crystal & space group & case & functional & remark & result \\
\hline
NbVO$_{4}$ & I$\bar{4}$m2 & spins ferromagnetic & HSE06 & - & magnetic moment per atom 0.33 Bohr magnetons per atom \\
FeCr$_{3}$Si$_{4}$ & R3 & +2.4% biaxial strain in the (0001) plane & LDA & - & density of states N(E) averaged over approximately E$_{F}$ ± 0.2 eV 1.260 states/eV per atom; maximum atom-resolved spin moment 0.000 Bohr magnetons \\
Zr$_{2}$CN & R$\bar{3}$m & +3% biaxial strain in the (0001) plane & LAK & - & density of states N(E) averaged over approximately E$_{F}$ ± 0.2 eV 0.247 states/eV per atom; mean Fermi speed 8.269 10⁵ m/s \\
CrScH$_{2}$ & Pmmm & - & MACE-MPA-0 (machine-learned potential) & without LO-TO splitting & maximum zone-center phonon frequency (no LO-TO splitting) 1356 cm-1 \\
Sn$_{2}$PbSrO$_{6}$ & Amm2 & - & PBE & - & formation enthalpy -1.80 eV/atom \\
Fe$_{2}$WZrSi$_{2}$ & Pm & - & PBE & - & volume 13.8 Å³ per atom \\
ordered InAs$_{0.5}$Sb$_{0.5}$ & R3m & - & r²SCAN & doubtful: it includes the strain energy of another functional's geometry & formation enthalpy -0.29 eV/atom \\
HfZrMo2Si2 & Pmc21 & +1.6% biaxial strain in the (001) plane, other dimensions held & r²SCAN & - & density of states N(E) averaged over approximately E$_{F}$ ± 0.4 eV 0.440 states/eV per atom; E$_{strained}$ − E$_{unstrained}$ 11.03 meV per atom; average in-plane normal stress (+ tensile, − compressive) 6.562 GPa \\
GeSi11 & Cm & - & r²SCAN & - & computed band gap 0.78 eV \\
MgZn3O4 & I-42m & +1.5% biaxial strain in the (100) plane & PET-OMat-S+D3(BJ) (machine-learned potential) & - & minimum optical phonon frequency ω$_{min}$ at the Γ point (imaginary modes negative) 132.5 cm-1 \\
WZrSe4 & - & sheet & PBEsol & - & computed band gap 0.00 eV \\
TiZn2 & Fd-3m & started as Fd-3m & PBE & - & magnetic moment per atom 0.37 Bohr magnetons per atom \\